## ScY2N3 (space group Immm, #71)
PBEsol results
remark: without LO-TO splitting
highest Γ-point phonon frequency: 528 cm^-1

## tetragonal CHN, at 3 GPa
vdW-DF-C09 results
remark: without LO-TO splitting
highest Γ-point phonon frequency: 2775 cm^-1

## Ag2CdSe4 (space group I4_1/a, #88), at 8 GPa
r2SCAN results
remark: without LO-TO splitting
highest Γ-point phonon frequency: 245 cm^-1

## ZrPt2Cu (space group I4/mmm, #139), on the lattice of TiPt2Cu
r2SCAN results
remark: without LO-TO splitting
highest Γ-point phonon frequency: 248 cm^-1

## ordered Ti0.5Zr0.5C (space group R-3m, #166)
r2SCAN results
remark: without LO-TO splitting
highest Γ-point phonon frequency: 696 cm^-1

## HfRh (space group Cmcm, #63)
PBEsol results
remark: without LO-TO splitting
highest Γ-point phonon frequency: 200 cm^-1

## Li2BeSiTe4 (space group I-4, #82)
HSE06 results
remark: without LO-TO splitting
highest Γ-point phonon frequency: 450 cm^-1

## K3Ag2AuCl6 (space group C2/m, #12)
PBEsol results
remark: without LO-TO splitting
highest Γ-point phonon frequency: 348 cm^-1